Within PBEsol, a (010)-oriented surface of Hf4Zr2CN5 (C2/m, monoclinic) (14.5 Å film) is found to have a calculated E_gap of 0.0 eV.
YCuO3 (Pbcm, orthorhombic) was studied in DD-PBE0, where its calculated largest Eg near the Fermi energy equals 2.461 eV and its calculated energy gap between occupied and unoccupied states equals 2.461 eV.
Within optB88-vdW, a Cu substitutional on Zn (Cu_Zn) (site 2 of 2) in Cd2ZnTe3 (P1, triclinic) (1 in 4) (remark: doubtful: it includes the strain energy of another functional's geometry) is found to have a substitutional energy of 1.1 eV.
A (001) film of HfNb6Mo2 (about 9 Å thick (on the ordered crystal's own axes)) was studied in HSEsol+SOC, where its workfunction equals 3.6 eV.
Within HSE06, the (001) surface of Rb2CrCl4 (I4/mmm) (7.9 Å film) (remark: doubtful) is found to have a calculated E_gap of 0.8 eV.
Rb2SrSe2O8 (R-3m) was studied in MACE-MPA-0 (machine-learned potential), where its elastic stiffness constant C44 equals 16.24 GPa, its VRH Poisson's ratio equals 0.361, its longitudinal wave velocity of the polycrystalline aggregate equals 3.304 km s⁻¹, its transverse wave speed cT in a polycrystalline solid equals 1.543 km s⁻¹ and its Debye temperature derived from elastic moduli equals 200.1 K.
Within DD-r2SCANH, a neutral Ba interstitial in Na2Ba2UO2S4 (P-1) (44-atom cell) is found to have a calculated energy gap between occupied and unoccupied states of 2.245 eV, a net spin magnetisation per cell of 2 μ_B and a max. atomic spin moment ms of 1.115 μ_B.
A Hg substitutional on Al (Hg_Al) in La2Ni4AlP3 (P-4m2, tetragonal) (1 in 4) was studied in r²SCAN, where its a equals 4.050 Å, its c equals 9.657 Å, its average distance from the dopant site to its 4 nearest neighbors equals 2.493 Å and its volumetric strain based on volume per atom equals 1.367 %.
A (100)-oriented surface of CuGa2AsTe2 (I-4m2, tetragonal) (10.4 Å film) was studied in HSE06, where its E_vac − E_VBM equals 4.4 eV.
A neutral vacant In site (Va_In) (site 1 of 3) in In3Ga3AsSb5 (P3m1, trigonal) (36-atom cell) was studied in r²SCAN (remark: doubtful: the moment doesn't fit the electron count, so bands are partly filled on this k-mesh), where its net spin magnetisation per cell equals 0.778 μ_B and its max. atomic spin moment ms equals 0.165 μ_B.
Within HSE06, a (010)-oriented surface of ordered HfZr0.5Ti0.5N (Amm2, orthorhombic) (7.5 Å film) is found to have a workfunction of 3.6 eV.
A (110)-oriented surface of Fe4Rh5Zn (P4/mmm, tetragonal) (8.4 Å film) was studied in r²SCAN, where its average DOS within approximately ±0.2 eV of the Fermi level equals 0.438 states/eV per atom, its DOS spin polarization near EF equals -43.69 % and its max. atomic spin moment ms equals 3.488 μ_B.